Computed values

Calculations on Ga$_2$ZnCu (Cmcm, #63) (under biaxial strain of -3% in the (010) plane) with r²SCAN yield a density of states within about 0.2 eV of the Fermi level of 0.244 states/eV per atom, an energy relative to the unstrained cell of 14.80 meV/atom and a mean in-plane stress, positive in tension of -4.807 GPa.
With DFT-LDA, we obtain for PbZnCu$_2$S$_2$Se$_2$ (Fmm2, #42) a density of states within about 0.2 eV of the Fermi level of 0.279 states/eV per atom.
Calculations on Co$_3$PtB$_2$ (Fmm2, #42) (fixed NiCo$_3$B$_2$ cell) with GGA-PBEsol yield a density of states within about 0.2 eV of the Fermi level of 0.988 states/eV per atom, a spin polarisation near the Fermi level of -42.33 % and a largest spin moment on one atom of 0.594 μB.
Calculations on WPbS$_2$Se$_2$ (C2/m, #12) with r²SCAN yield a density of states within about 0.2 eV of the Fermi level of 0.383 states/eV per atom.
With AM05, we obtain for Ru3Ni2Al5 (P2/m) (-0.75% biaxial strain in the (001) plane) a density of states within about 0.2 eV of the Fermi level of 0.247 states/eV per atom.
With r²SCAN, we obtain for AlSnAu$_2$Y (P4/nmm, #129) (remark: doubtful) a density of states within about 0.2 eV of the Fermi level of 0.267 states/eV per atom.
Calculations on CrTi₂SiC₄ (P3m1) (on the lattice of WTi2SiC4) with GGA-PBEsol yield a density of states within about 0.2 eV of the Fermi level of 0.225 states/eV per atom, a spin polarisation near the Fermi level of 30.29 % and a largest spin moment on one atom of 1.774 μB.
With WC, we obtain for InCu$_2$AgAu$_2$ (P3m1, #156) a density of states within about 0.2 eV of the Fermi level of 0.283 states/eV per atom.
With r²SCAN+D3(BJ), we obtain for PtTaS₂Se₂ (C2/m) (on the lattice of HfTaS2Se2) a density of states within about 0.2 eV of the Fermi level of 0.575 states/eV per atom.
With GGA-PBEsol, we obtain for tetragonal YC2 (I4/mmm) (+2% uniaxial strain along [110]) a density of states within about 0.2 eV of the Fermi level of 0.249 states/eV per atom, a mean Fermi velocity of 9.422 10⁵ m/s, an energy relative to the unstrained cell of 2.769 meV/atom and a uniaxial stress, positive in tension of 4.090 GPa.
Calculations on PdAuIn (I4mm) (-2.25% uniaxial strain along [001]) with r²SCAN+rVV10 yield a density of states within about 0.2 eV of the Fermi level of 0.342 states/eV per atom and a mean Fermi velocity of 10.93 10⁵ m/s.
Calculations on W3SeS (Cmcm) with WC (remark: doubtful) yield a density of states within about 0.2 eV of the Fermi level of 0.692 states/eV per atom.
With AM05, we obtain for CoMgK$_2$H$_6$ (P$\bar{3}$m1, #164) (under 2.5 GPa) a density of states within about 0.2 eV of the Fermi level of 0.290 states/eV per atom.
With WC, we obtain for B2 CoGa (Pm-3m) (+0.75% biaxial strain in the (111) plane) a density of states within about 0.2 eV of the Fermi level of 0.722 states/eV per atom and a mean Fermi velocity of 2.602 10⁵ m/s.
With GGA-PBEsol, we obtain for PbPt$_2$Si$_2$ (P6$_3$/mmc, #194) a density of states within about 0.2 eV of the Fermi level of 0.342 states/eV per atom.
Calculations on CdRuBa$_2$N (P4/mmm, #123) (fixed Ba$_2$RuZnN cell) with GGA-PBEsol yield a density of states within about 0.2 eV of the Fermi level of 0.496 states/eV per atom, a shear modulus (Hill average) of 30.70 GPa, a Young's modulus (Hill average) of 80.44 GPa, an elastic constant C11 of 118.4 GPa, an elastic constant C12 of 14.18 GPa and an elastic constant C13 of 36.32 GPa.